Formula; Space group; System; Method; Remark; Result
tetragonal Sc6Al2CN; I4/mmm; -; PBEsol; -; near-Fermi-level density of states (DOS, window half-width ≈ 0.4 eV) 0.356 states/eV per atom
hexagonal BaNi3Ge2; P6_3/mmc; -; HSE06; -; near-Fermi-level density of states (DOS, window half-width ≈ 0.4 eV) 0.452 states/eV per atom
orthorhombic SrYCuS3; Cmcm; substitutional arsenic on the sulfur site (5-fold site), 1 in every 18 substituted; PET-MAD-S 1.6+D3(BJ) (machine-learned potential); -; ΔE_sub 2.78 eV
monoclinic Ga2S3; Cc; substitutional aluminum on the gallium site (site 1 of 2), 1 in every 16 substituted; BEEF-vdW; doubtful: it includes the strain energy of another functional's geometry; ΔE_sub -1.02 eV